First-principles data

Task: estimate the DFT-r2SCAN result for InAu<sub>2</sub>Zr<sub>3</sub> (space group P4/mmm).
Answer: resistivity from phonons at 300 K (in the basal plane) 33.17 μΩ cm, resistivity from phonons at 300 K (along c) 39.43 μΩ cm, electron-phonon coupling constant λ 0.723 and electrons' mean free path at 300 K 3.594 nm